DFT results

With harmonic transition-state theory on optB88-vdW//rev-vdW-DF2, we obtain for the reaction MoBr4* + Si* → MoBr3* + SiBr* on Mo/Si-terminated tetragonal MoSi2(110) (remark: the same calculation in rev-vdW-DF2 missed its lab check on barriers) a log10 k_fwd (s⁻¹ per site, unit coverages) at 200 °C of 2.1, a log10 k_fwd (s⁻¹ per site, unit coverages) at 300 °C of 4.1, a log10 k_fwd (s⁻¹ per site, unit coverages) at 400 °C of 5.4 and a log₁₀(k_−1/s⁻¹), reverse step, per site with θ = 1 for each reacting adsorbate, T = 300 °C of 10.0.
Calculations on N atom transfer from adsorbed HCN to the Si-terminated Mo₅Si₃(110) surface, leaving CH* with harmonic transition-state theory on rev-vdW-DF2 (remark: this method missed its lab check on barriers) yield a lg(k_fwd/s⁻¹) at 200 °C of 4.6, a lg(k_fwd/s⁻¹) at 300 °C of 6.0, a lg(k_fwd/s⁻¹) at 400 °C of 7.1, a log₁₀(k_−1/s⁻¹), reverse step, per site with θ = 1 for each reacting adsorbate, T = 300 °C of -0.5 and a log10 of the reactive sticking probability at 300 °C of 0.0.
Calculations on the bond scission of adsorbed Al(CH₃)₃Cl that gives Al(CH₃)₃* and Cl* on molybdenum (111) with harmonic transition-state theory on RPBE//rev-vdW-DF2 (remark: no saddle, as the path falls straight to the products) yield a lg(k_fwd/s⁻¹) at 200 °C of 10.0, a lg(k_fwd/s⁻¹) at 300 °C of 10.3, a lg(k_fwd/s⁻¹) at 400 °C of 10.6 and a log₁₀(k_−1/s⁻¹), reverse step, per site with θ = 1 for each reacting adsorbate, T = 300 °C of -2.1.
Calculations on the dissociation of SiH₂N(C(CH₃)(NCH(CH₃)₂))(CH(CH₃)₂)* into SiHN(C(CH₃)(NCH(CH₃)₂))(CH(CH₃)₂)* and H* on Co/Si-terminated CoSi₂(110) with harmonic transition-state theory on rev-vdW-DF2 (remark: this method missed its lab check on barriers) yield a lg(k_fwd/s⁻¹) at 200 °C of 11.5, a lg(k_fwd/s⁻¹) at 300 °C of 11.9, a lg(k_fwd/s⁻¹) at 400 °C of 12.2 and a log₁₀(k_−1/s⁻¹), reverse step, per site with θ = 1 for each reacting adsorbate, T = 300 °C of 11.3.
With harmonic transition-state theory on optB88-vdW//rev-vdW-DF2, we obtain for CHC* dissociation to C2* and H* on the Mo/N termination of β-Mo₂N(001) (remark: the same calculation in rev-vdW-DF2 missed its lab check on barriers) a lg(k_fwd/s⁻¹) at 200 °C of 2.5, a lg(k_fwd/s⁻¹) at 300 °C of 4.3, a lg(k_fwd/s⁻¹) at 400 °C of 5.6 and a log₁₀(k_−1/s⁻¹), reverse step, per site with θ = 1 for each reacting adsorbate, T = 300 °C of 4.8.
Calculations on the reaction SiHF3* → SiHF2* + F* on Si-terminated PtSi(011) (axes b < a < c) with harmonic transition-state theory on optB88-vdW//rev-vdW-DF2 (remark: the same calculation in rev-vdW-DF2 missed its lab check on barriers) yield a lg(k_fwd/s⁻¹) at 200 °C of 2.6, a lg(k_fwd/s⁻¹) at 300 °C of 4.2, a lg(k_fwd/s⁻¹) at 400 °C of 5.3, a log₁₀(k_−1/s⁻¹), reverse step, per site with θ = 1 for each reacting adsorbate, T = 300 °C of -3.3 and a log10 of the reactive sticking probability at 300 °C of -8.7.
With harmonic transition-state theory on optB88-vdW//rev-vdW-DF2, we obtain for the reaction CNH2* → CNH* + H* on Si-terminated ZrSi2(021) (axes c < a < b) (remark: the same calculation in rev-vdW-DF2 missed its lab check on barriers) a lg(k_fwd/s⁻¹) at 200 °C of 6.5, a lg(k_fwd/s⁻¹) at 300 °C of 7.7, a lg(k_fwd/s⁻¹) at 400 °C of 8.5 and a log₁₀(k_−1/s⁻¹), reverse step, per site with θ = 1 for each reacting adsorbate, T = 300 °C of 4.1.
Calculations on Al(C₂H₅)Cl₂(a) → AlCl₂(a) + C₂H₅(a) at the Al-terminated Al₃Ta(110) surface with harmonic transition-state theory on rev-vdW-DF2 (remark: this method missed its lab check on barriers; the saddle is mainly another motion than the bond's breaking) yield a lg(k_fwd/s⁻¹) at 200 °C of 5.4, a lg(k_fwd/s⁻¹) at 300 °C of 6.6, a lg(k_fwd/s⁻¹) at 400 °C of 7.5, a log₁₀(k_−1/s⁻¹), reverse step, per site with θ = 1 for each reacting adsorbate, T = 300 °C of 10.9 and a log10 of the reactive sticking probability at 300 °C of 0.0.
With harmonic transition-state theory on optB88-vdW//rev-vdW-DF2, we obtain for the reaction C2H4* → 2 CH2* on Si-terminated NiSi2(111) (remark: the same calculation in rev-vdW-DF2 missed its lab check on barriers; the barrier may be too low, as DFT didn't follow the whole path) a lg(k_fwd/s⁻¹) at 200 °C of -4.4, a lg(k_fwd/s⁻¹) at 300 °C of -1.3, a lg(k_fwd/s⁻¹) at 400 °C of 0.8, a log₁₀(k_−1/s⁻¹), reverse step, per site with θ = 1 for each reacting adsorbate, T = 300 °C of 6.1 and a log10 of the reactive sticking probability at 300 °C of -8.6.
Calculations on the reaction CHNH2* → CHNH* + H* on Ru/Si-terminated CsCl-type RuSi(110) with harmonic transition-state theory on RPBE//rev-vdW-DF2 yield a lg(k_fwd/s⁻¹) at 200 °C of 2.2, a lg(k_fwd/s⁻¹) at 300 °C of 4.1, a lg(k_fwd/s⁻¹) at 400 °C of 5.4 and a log₁₀(k_−1/s⁻¹), reverse step, per site with θ = 1 for each reacting adsorbate, T = 300 °C of 6.0.
Calculations on the formation of Al(N(CH₃)₂)3* and I* from Al(N(CH₃)₂)3I* on the Al-terminated (001) facet of θ-phase CuAl₂ with harmonic transition-state theory on RPBE//rev-vdW-DF2 yield a lg(k_fwd/s⁻¹) at 200 °C of 7.7, a lg(k_fwd/s⁻¹) at 300 °C of 8.7, a lg(k_fwd/s⁻¹) at 400 °C of 9.4 and a log₁₀(k_−1/s⁻¹), reverse step, per site with θ = 1 for each reacting adsorbate, T = 300 °C of 4.7.
Calculations on the reaction CH* → C* + H* on Al-terminated γ-TiAl(110) with harmonic transition-state theory on r2SCAN+rVV10//rev-vdW-DF2 (remark: the same calculation in rev-vdW-DF2 missed its lab check on barriers; the slab's lower magnetic state isn't used) yield a lg(k_fwd/s⁻¹) at 200 °C of 1.2, a lg(k_fwd/s⁻¹) at 300 °C of 3.2, a lg(k_fwd/s⁻¹) at 400 °C of 4.7 and a log₁₀(k_−1/s⁻¹), reverse step, per site with θ = 1 for each reacting adsorbate, T = 300 °C of 2.6.
With harmonic transition-state theory on r2SCAN+rVV10//rev-vdW-DF2, we obtain for the reaction SiH3OC(CH3)(CHC(CH3)(O))* → acac* + SiH3* on Co/Si-terminated CoSi(100) (acac: acetylacetonate) (remark: the same calculation in rev-vdW-DF2 missed its lab check on barriers; a lower, chelated state may have been missed; it probably has a faster way to split; the slab's lower magnetic state isn't used) a lg(k_fwd/s⁻¹) at 200 °C of 0.4, a lg(k_fwd/s⁻¹) at 300 °C of 2.5 and a lg(k_fwd/s⁻¹) at 400 °C of 4.0.
With harmonic transition-state theory on optB88-vdW//rev-vdW-DF2, we obtain for the bond scission of adsorbed CH₃CH(CH₃)OH that gives CH₃CH(CH₂)OH* and H* on cobalt (0001) (remark: the same calculation in rev-vdW-DF2 missed its lab check on barriers) a lg(k_fwd/s⁻¹) at 200 °C of 3.3, a lg(k_fwd/s⁻¹) at 300 °C of 4.8, a lg(k_fwd/s⁻¹) at 400 °C of 5.9, a log₁₀(k_−1/s⁻¹), reverse step, per site with θ = 1 for each reacting adsorbate, T = 300 °C of 6.7 and a log10 of the reactive sticking probability at 300 °C of -5.3.
With harmonic transition-state theory on RPBE//rev-vdW-DF2, we obtain for Ta(CH₃)₃Cl₂(a) + H(a) → Ta(CH₃)₂Cl₂(a) + CH₄(a) on an ε-TaN(101̄1) slab terminated by N atoms (remark: a lower path, on which other bonds change too, may exist; a much lower path may exist) a log10 k_fwd (s⁻¹ per site, unit coverages) at 200 °C of -5.2, a log10 k_fwd (s⁻¹ per site, unit coverages) at 300 °C of -2.0, a log10 k_fwd (s⁻¹ per site, unit coverages) at 400 °C of 0.2 and a log₁₀(k_−1/s⁻¹), reverse step, per site with θ = 1 for each reacting adsorbate, T = 300 °C of -4.8.
With harmonic transition-state theory on r2SCAN+rVV10//rev-vdW-DF2, we obtain for the reaction cyclo[CH2CH2CH2CH2CH]* → cyclo[CH2CH2CH2CHCH]* + H* on Si-terminated Mo3Si(110) (remark: the same calculation in rev-vdW-DF2 missed its lab check on barriers) a lg(k_fwd/s⁻¹) at 200 °C of 1.7, a lg(k_fwd/s⁻¹) at 300 °C of 3.6, a lg(k_fwd/s⁻¹) at 400 °C of 5.0 and a log₁₀(k_−1/s⁻¹), reverse step, per site with θ = 1 for each reacting adsorbate, T = 300 °C of 9.4.
With harmonic transition-state theory on optB88-vdW//rev-vdW-DF2, we obtain for cyclo[C(CH₂CH₃)CH(O)CHCHCHCH]* + O* → cyclo[C(CH₂CH₂)CH(O)CHCHCHCH]* + OH* on Ru(101̄1) (remark: the same calculation in rev-vdW-DF2 missed its lab check on barriers) a log10 k_fwd (s⁻¹ per site, unit coverages) at 200 °C of -2.1, a log10 k_fwd (s⁻¹ per site, unit coverages) at 300 °C of 0.4, a log10 k_fwd (s⁻¹ per site, unit coverages) at 400 °C of 2.1 and a log₁₀(k_−1/s⁻¹), reverse step, per site with θ = 1 for each reacting adsorbate, T = 300 °C of 3.7.
With harmonic transition-state theory on rev-vdW-DF2, we obtain for CH₂CNC(a) → CH₂C(a) + CN(a) at the Al-terminated RuAl(100) surface (remark: this method missed its lab check on barriers) a lg(k_fwd/s⁻¹) at 200 °C of 0.8, a lg(k_fwd/s⁻¹) at 300 °C of 2.7, a lg(k_fwd/s⁻¹) at 400 °C of 4.1 and a log₁₀(k_−1/s⁻¹), reverse step, per site with θ = 1 for each reacting adsorbate, T = 300 °C of -0.1.
Calculations on the reaction C2H4* → 2 CH2* on Si-terminated tetragonal WSi2(112) with harmonic transition-state theory on optB88-vdW//rev-vdW-DF2 (remark: the same calculation in rev-vdW-DF2 missed its lab check on barriers) yield a lg(k_fwd/s⁻¹) at 200 °C of -4.3, a lg(k_fwd/s⁻¹) at 300 °C of -1.2, a lg(k_fwd/s⁻¹) at 400 °C of 1.0 and a log10 of the reactive sticking probability at 300 °C of -6.9.
With harmonic transition-state theory on r2SCAN+rVV10//rev-vdW-DF2, we obtain for the reaction C2H2* → 2 CH* on Al/Sc-terminated Al3Sc(111) (remark: the same calculation in rev-vdW-DF2 missed its lab check on barriers) a lg(k_fwd/s⁻¹) at 200 °C of 2.6, a lg(k_fwd/s⁻¹) at 300 °C of 4.5, a lg(k_fwd/s⁻¹) at 400 °C of 5.8, a log₁₀(k_−1/s⁻¹), reverse step, per site with θ = 1 for each reacting adsorbate, T = 300 °C of 5.5 and a log10 of the reactive sticking probability at 300 °C of 0.0.
With harmonic transition-state theory on rev-vdW-DF2, we obtain for the decomposition of SiCl₂I₂* into SiClI₂* and Cl* over Si/Ti-terminated TiSi₂(131) in the C54 phase (lattice constants ordered a < b < c) (remark: this method missed its lab check on barriers; an adsorbate has partly split; it probably has a faster way to split) a lg(k_fwd/s⁻¹) at 200 °C of 12.6, a lg(k_fwd/s⁻¹) at 300 °C of 12.6 and a lg(k_fwd/s⁻¹) at 400 °C of 12.6.
Calculations on the bond scission of adsorbed Ir(CH₂CHCH₂) that gives Ir(CH₂CHCH)* and H* on iridium (211) with harmonic transition-state theory on rev-vdW-DF2 (remark: this method missed its lab check on barriers) yield a lg(k_fwd/s⁻¹) at 200 °C of 9.0, a lg(k_fwd/s⁻¹) at 300 °C of 9.7, a lg(k_fwd/s⁻¹) at 400 °C of 10.2 and a log₁₀(k_−1/s⁻¹), reverse step, per site with θ = 1 for each reacting adsorbate, T = 300 °C of 5.8.
With harmonic transition-state theory on optB88-vdW//rev-vdW-DF2, we obtain for the bond scission of adsorbed CH₃CH(CH₃)NC(CH₃)NC(CH₃)CH₃ that gives CH₃CH(CH₃)NC(CH₃)NC(CH₂)CH₃* and H* on copper (111) (remark: the same calculation in rev-vdW-DF2 missed its lab check on barriers) a lg(k_fwd/s⁻¹) at 200 °C of 9.0, a lg(k_fwd/s⁻¹) at 300 °C of 9.9, a lg(k_fwd/s⁻¹) at 400 °C of 10.6, a log₁₀(k_−1/s⁻¹), reverse step, per site with θ = 1 for each reacting adsorbate, T = 300 °C of 7.8 and a log10 of the reactive sticking probability at 300 °C of -0.7.
Calculations on the bond scission of adsorbed CH₃CH(CH₃)NCHCNC(CH₃)CH₃ that gives CH₃CH(CH₃)NCHCNC(CH₂)CH₃* and H* on nickel (111) with harmonic transition-state theory on RPBE//rev-vdW-DF2 yield a lg(k_fwd/s⁻¹) at 200 °C of 0.4, a lg(k_fwd/s⁻¹) at 300 °C of 2.4, a lg(k_fwd/s⁻¹) at 400 °C of 3.9 and a log₁₀(k_−1/s⁻¹), reverse step, per site with θ = 1 for each reacting adsorbate, T = 300 °C of 7.5.